First-principles data

Crystal  Space group  System  Method  Strain energy [meV atom⁻¹]  Mean in-plane stress σ∥ (positive = tensile) [GPa]
In5GaP4Sb2  Pmm2  +0.8% biaxial strain in the (010) plane  GGA-PBEsol  1.006  0.790